Compound  Space group  Case  Method  Remark  Result
reaction Ru(tmm)(CO)3* → Ru(CH2C(CH)CH2)(CO)3* + H* on Al-terminated RuAl(100) precovered with 5.0 C2H5 per nm²  -  1.61 nm² cell, tmm: trimethylenemethane  optB88-vdW//rev-vdW-DF2  the same calculation in rev-vdW-DF2 missed its lab check on clean surfaces' barriers  activation barrier from the adsorbed reactant 2.49 eV; energy of the transition state relative to the gas-phase reactant 1.96 eV
pristine (10-10)-oriented slab of wurtzite-phase ZnO  -  N atom (in C2H6N; bonded to 2 C, and to 2 Zn of the surface) of the adsorbed product of the step Sn(NMe2)4 → Sn(NMe2)3* + NMe2*, surface concentration Γ = 0.75 nm⁻²  HSE06 ΔSCF on r2SCAN+rVV10 geometries  its lab check passed, but had no case like this; the product may have lower forms  core-level N 1s binding energy (from the vacuum level of the adsorbate-free surface, calibrated to one measured line) 403.01 eV
bare β-Si3N4 (0001) surface  -  surface N atom (bonded to 2 Si, and to Si of the adsorbate; 0.2 Å below the adsorbate-free surface's top heavy atom) beside reacted SiH2(NHtBu)2 (split into C8H19N2Si (on N and Si), H (on Si) and 2 × H (on N)), surface concentration Γ = 0.67 nm⁻²  PBEsol ΔSCF on r2SCAN+rVV10 geometries  its lab check passed, but had no case like this; the surface is metastable, as it has a lower form; other products may be lower  core-level N 1s binding energy (from the vacuum level of the adsorbate-free surface, calibrated to one measured line) 402.80 eV; core-level N 1s binding-energy shift (relative to the substrate's own line) -0.01 eV
WCl5 adsorption complex on clean Al(111)  -  coverage 0.91 × 10¹⁴ cm⁻², molecular state  r2SCAN+rVV10  -  work function change on adsorption 1.25 eV; magnitude of the adsorbate's Hirshfeld spin moment 1.39 μB
a-InZnO (In:Zn = 1:2)  -  O atom (bonded to 3 Zn; to 4 Zn without the defect; 2.73 Å from the defect) at interstitial H (charge -1; as H on metal; nearest metals Zn at 1.7 Å, In at 2.0 Å, Zn at 2.7 Å, In at 2.8 Å and Zn at 2.9 Å)  r2SCAN  not checked against measurements; a learned potential made the glass; usually not the lowest form at this charge; includes a lasting rearrangement of the glass; without the cell's charged background, about 0.2 eV higher per unit of positive charge; with the core hole its sign may differ  initial-state O 1s binding-energy shift (relative to its element's mean in the defect-free film) -0.51 eV; initial-state O 1s binding-energy shift (relative to the same atom without the defect) -0.35 eV
GaF3(01-12) with a single GaF3 unit added  -  reaction Ga* + 3 F* + HCOOH(g) → GaF2(HCOO)(g) + HF(g) at the added Ga atom (originally bonded to 6 F), surface unit cell of 2.01 nm²  ωB97M-V//r2SCAN+rVV10  r2SCAN+rVV10 missed its lab check on which materials etch  overall reaction energy per atom removed 2.36 eV
the reaction Rh(EtCp)(cod)* + O* → Rh(cyclo[CH2CH2CHCHCH2CHCHCH])(EtCp)* + OH* on Rh(111) precovered with 7.6 O per nm²  -  1.57 nm² cell, cod: 1,5-cyclooctadiene  harmonic transition-state theory on RPBE//rev-vdW-DF2  includes a transfer of charge that depends on the cell, and is probably overstated; the layer has a lower arrangement that the search missed; the layer rearranges into a higher form than its reference, and a lower one may exist; the search may have missed a lower arrangement of the layer; may be too fast, as any rise to the separated fragments isn't counted  log10 of the forward rate constant in s⁻¹ (200 °C, per site at unit coverages) 4.8; log10 of the forward rate constant in s⁻¹ (300 °C, per site at unit coverages) 6.2; log10 of the forward rate constant in s⁻¹ (400 °C, per site at unit coverages) 7.3
gaseous Si(allyl)F3  -  name: (allyl)trifluorosilane  G0W0@ωB97X-D3(BJ)//ωB97X-D3(BJ)  -  binding energy of occupied level 1 (counted from the highest, with levels of like energy grouped) 10.2 eV; binding energy of occupied level 2 (counted from the highest, with levels of like energy grouped) 13.1 eV; binding energy of occupied level 3 (counted from the highest, with levels of like energy grouped) 13.6 eV; binding energy of occupied level 4 (counted from the highest, with levels of like energy grouped) 14.5 eV; binding energy of occupied level 5 (counted from the highest, with levels of like energy grouped) 15.5 eV; binding energy of occupied level 6 (counted from the highest, with levels of like energy grouped) 15.5 eV
4H-polytype SiC(0001) with a single H on each top Si atom, after it has adsorbed 4.1 HF per nm²  -  surface unit cell of 0.98 nm²  r2SCAN+rVV10  a rebuilt layer, which a real surface needn't reach; on the hexagonally stacked one of this polytype's two terraces  number of broken back bonds in the cell 5
the gas-phase ligand exchange RuF5 + Al(C2H5)3 → Ru(C2H5)F4 + Al(C2H5)2F  -  -  PBE0-D3(BJ)//ωB97X-D3(BJ)  not checked against measurements; DFT didn't confirm the whole path; spin-contaminated; part of the path wasn't followed, so the barrier may be higher  transition-state enthalpy at 298 K (relative to the separated reactants, quartet path) -221.7 kJ/mol
a-InGaO (In:Ga = 1:2)  -  O atom (bonded to 2 In and 2 Ga; to 2 In and 1 Ga without the defect; 2.57 Å from the defect) at an O vacancy (charge 0; the missing O was bonded to 1 In and 3 Ga; nearest metals Ga at 1.6 Å, Ga at 1.7 Å, Ga at 2.3 Å, In at 2.7 Å and Ga at 3.2 Å)  r2SCAN  such values missed their lab check; a learned potential made the glass  quadrupole coupling C_Q of ¹⁷O -2.91 MHz; field-gradient asymmetry η 0.66
Hf(NH3)Br2* dissociation into HfBr2* and NH3* on the Hf/N-terminated HfN(100) surface  -  -  rev-vdW-DF2  -  Hf-N distance in the transition state (breaking bond) 2.83 Å; magnitude of the transition state's imaginary frequency (rigid slab) 162 cm-1; net Bader charge on the adsorbate in the transition state -0.23 e; zero-point correction to the forward barrier -0.05 eV
InP  -  Hf–vacancy pair moving on the In sublattice, path: the lowest for long-range travel, charge -2  HSE06  the same calculation in r2SCAN missed its lab check  lowest principal value of the saddle's elastic dipole less the ground state's orientation average (positive if it expands the crystal) -3.6 eV; middle principal value of the saddle's elastic dipole less the ground state's orientation average (positive if it expands the crystal) 0.4 eV; highest principal value of the saddle's elastic dipole less the ground state's orientation average (positive if it expands the crystal) 4.2 eV
AlN  P63mc, No. 186  Ge on Al's site at the threading screw (c-type) dislocation, Burgers vector b = [0001], ξ ∥ [0001], most stable core structure found, defect spacing of 10.0 Å along the dislocation line  HSE06 on r2SCAN geometries  the same calculation in r2SCAN missed its lab check in Si  binding energy to the dislocation (positive if they attract, charge +1) 0.38 eV; binding energy to the dislocation (positive if they attract, charge -1) 4.14 eV
the 180° domain wall on (010) in polar orthorhombic (Pca21) Zr0.929Ti0.071O2  -  with the tetragonal pattern reversed and the polar layers in register, which is locally Pbca, one random arrangement of 168 sites  HSE06 on r2SCAN+rVV10 geometries  not checked against measurements  wall energy 8 mJ/m²
amorphous InGaZnO_x (In/Ga/Zn molar ratio 1/2/1)  -  O atom (bonded to 1 In, 1 Ga and 1 Zn; 2.90 Å from the defect) at interstitial H (charge -1; as H on metal; nearest metals Ga at 1.6 Å, Zn at 2.6 Å, Ga at 2.8 Å, Zn at 2.9 Å and In at 3.0 Å)  LAK on r2SCAN geometries  such values missed their lab check; a learned potential made the glass; usually not the lowest form at this charge; includes a lasting rearrangement of the glass  quadrupole coupling C_Q of ¹⁷O 3.02 MHz
GaN  -  Li on the Ga site next to Al on the Ga site, in the q = -2 charge state  r2SCAN  -  Bader charge of Ga (mean over 2 atoms 3.5 Å from the defect's centre) 1.60 e; Bader charge of Ga (one atom 4.2 Å from the defect's centre) 1.60 e
Si-O bond breaking by HF(aq) in SiO2 modeled as a Si(OH)F2-OSiH3 cluster  -  6 additional explicit water molecules, 1 M etchant, associative mechanism  r2SCAN-D4/SMD//B3LYP-D4  this method missed its lab check; the change with temperature is unreliable  log10 of the Eyring rate per bond in s⁻¹ (80 °C, 1 mol/L of etchant) 6.4
a-Hf0.5Zr0.5O2-coated a-SiO2  -  Si atom (bonded to 3 O at 1.60 to 1.65 Å and 1 Si at 2.58 Å; 1.4 Å from the defect's centre; 3.4 Å into the amorphous SiO2 from the interface) at an O vacancy (charge 0; 3.1 Å into the amorphous SiO2 from the interface) in a stack  HSE06  one small model of the interface  intrinsic-atomic-orbital (IAO) charge of Si (ground state) 1.46 e
aqueous-phase hydrolysis of the Si-O linkage by H3O⁺ in the Si(OH)2F-OSi(OH)3 cluster representing SiO2  -  4 additional explicit water molecules, 1 M etchant, associative mechanism  ωB97M-V/SMD//B3LYP-D4  this method missed its lab check; probably too high, as the hydronium must stay beside the bond  gas-phase electronic part of the Gibbs energy barrier at 25 °C 26.7 kJ/mol; continuum solvation part of the Gibbs energy barrier at 25 °C -38.2 kJ/mol; zero-point part of the Gibbs energy barrier at 25 °C 12.6 kJ/mol; thermal enthalpy part of the Gibbs energy barrier at 25 °C -9.8 kJ/mol; entropic (-TΔS) part of the Gibbs energy barrier at 25 °C 76.9 kJ/mol
near-interface Ge dangling bond with three Ge–Si back bonds in the SiO2/unstrained Si0.75Ge0.25(001) system  -  0.5 Å into the Si0.75Ge0.25 from interface 2, total charge 0, reaction: Ge• + HF → Ge-F + H  RPBE  one path at one site in one model; not checked against measurements  reaction energy from separated reactants to separated products 1.45 eV
α-quartz GeO2  P3121, No. 152  Mg on the Ge site, spin-polarized, total moment 0 μB at charge state 0 and 1 μB at charge state -1, not the lowest-energy structure but a metastable one at charge state -1  DD-r2SCAN  it has rearranged away from the named sites; such values missed their lab check  vertical photoionization energy (electron release from charge -1) 3.89 eV; vertical emission energy if radiative (hole capture at charge -1) 3.94 eV
SiO2  P41212  α-cristobalite structure, in shear on (001) along [010], other stresses relaxed  r2SCAN  -  shortest Si-O distance (among the unstrained crystal's neighbours, at the highest stress) 1.6 Å; longest Si-O distance (among the unstrained crystal's neighbours, at the highest stress) 1.63 Å
alpha-Al2O3  R-3c, No. 167  Mg on the Al site next to Ga on the Al site, charge +2, spin 3/2, about C1 symmetry, nucleus: O with 3 Al at 1.90 to 2.00 Å, with the most spin  r2SCAN on HSE06 geometries  -  quadrupole coupling eQVzz/h of ¹⁷O -10.8 MHz; net spin on the atom (in its Voronoi cell) 0.722 electrons